Ta2FeB2 (space group P4/mbm) / DFT-r2SCAN / bulk modulus 273 GPa
hexagonal Y3FeAl3Ge2 (yttrium iron aluminum germanide) (space group P-62m) / DFT-r2SCAN / bulk modulus 90 GPa
hexagonal V6Ge2B (space group P-62m) / DFT-r2SCAN / bulk modulus 171 GPa
V8Ni (space group I4/mmm) / DFT-r2SCAN / bulk modulus 200 GPa
cubic Au3NbTe4 (gold niobium telluride) (space group P-43m) / r2SCAN+rVV10 / bulk modulus 34 GPa
orthorhombic Hg3S2I2 (space group Imma) / r2SCAN+rVV10 / bulk modulus 23 GPa
monoclinic La2CuP2O (space group C2/m) / DFT-r2SCAN / bulk modulus 92 GPa
Ca2Mg (space group I4/mmm) / DFT-r2SCAN / bulk modulus 23 GPa
monoclinic intermetallic Ni2IrZn8 (space group C2/m) / DFT-r2SCAN / bulk modulus 138 GPa
orthorhombic Sc4HfN5 (scandium hafnium nitride) (space group Immm) / DFT-r2SCAN / bulk modulus 226 GPa
monoclinic Ni8SiAs2 (space group C2/m) / DFT-r2SCAN / bulk modulus 191 GPa
tetragonal intermetallic Sc2Au2Sn (space group P4/mbm) / DFT-r2SCAN / bulk modulus 105 GPa
ZnCoO3 (space group C2/c) / r2SCAN+U / bulk modulus 176 GPa
hexagonal Nb2Mo2AlC3 (niobium molybdenum aluminum carbide) (space group P6_3/mmc) / DFT-r2SCAN / bulk modulus 236 GPa
hexagonal BaPd6Sb4 (barium palladium antimonide) (space group P-6m2) / DFT-r2SCAN / bulk modulus 109 GPa
Sr2MnGaO5 (space group Fmmm) / r2SCAN+U / bulk modulus 121 GPa
monoclinic Ho3SbO3 (space group C2/m) / DFT-r2SCAN / bulk modulus 113 GPa
trigonal intermetallic Y2Ga6Al (space group P-3m1) / DFT-r2SCAN / bulk modulus 81 GPa
cubic ZnMnFe4O8 (zinc manganese iron oxide) (space group F-43m) / r2SCAN+U / bulk modulus 178 GPa
La2AuAl6Ge4 (space group R-3m) / DFT-r2SCAN / bulk modulus 83 GPa
tetragonal intermetallic Mg2Ag9Sn (space group P4/mmm) / DFT-r2SCAN / bulk modulus 88 GPa
orthorhombic Y4Sb3As (space group Cmmm) / r2SCAN+rVV10 / bulk modulus 69 GPa
orthorhombic intermetallic La8RuRh3 (space group C222) / DFT-r2SCAN / bulk modulus 31 GPa
rhombohedral NiMn5(PO4)6 (space group R3) / r2SCAN+U / bulk modulus 101 GPa
Zr5Sb3S (space group P63/mcm) / DFT-r2SCAN / bulk modulus 123 GPa
tetragonal Pd7InP2 (palladium indium phosphide) (space group I4/mmm) / DFT-r2SCAN / bulk modulus 168 GPa
tetragonal intermetallic ScHf2Ru3 (space group P4/mmm) / DFT-r2SCAN / bulk modulus 190 GPa
triclinic C11H10BrN3O (space group P-1) / r2SCAN+rVV10 / bulk modulus 14 GPa
triclinic C12H14BrCuN2 (space group P-1) / r2SCAN+rVV10 / bulk modulus 14 GPa
MgRuF6 (space group R-3) / DFT-r2SCAN / bulk modulus 29 GPa
YCuSe2 (space group P3m1) / DFT-r2SCAN / bulk modulus 68 GPa
Ni3Ga2S2 (space group R-3m) / DFT-r2SCAN / bulk modulus 95 GPa